[RPBE] CaLa [P4/mmm], 1 + 1 superlattice: density of states within about 0.4 eV of the Fermi level = 1.783 states/eV per atom, Drude plasma energy (mean over directions) = 3.471 eV, Drude plasma energy (in the basal plane) = 3.603 eV, Drude plasma energy (along c) = 3.189 eV, resistivity times mean free path, ρλ (mean over directions) = 14.88 10⁻¹⁶ Ω m², resistivity times mean free path, ρλ (in the basal plane) = 13.27 10⁻¹⁶ Ω m²
[DFT (PBEsol)] HgAs2 [No. 98]: density of states within about 0.4 eV of the Fermi level = 0.184 states/eV per atom
[DFT (r2SCAN)] SnGe2 [No. 74]: density of states within about 0.4 eV of the Fermi level = 0.088 states/eV per atom
[DFT (LDA)] Hf2CN [P-6m2]: density of states within about 0.4 eV of the Fermi level = 0.240 states/eV per atom